DFT results

According to DFT-r2SCAN, KBa4B3N6 (Im-3m, #229) has a volume of 18.6 Å³/atom.

According to DFT-r2SCAN, the (111) SrAu3Ga4 surface (P4/mmm, #123) has a work function φ of 4.00 eV.